Calculated properties

monoclinic Sc$_{3}$InO$_{6}$ (Pc, #7)
functional: r²SCAN
volume: 12 Å³/atom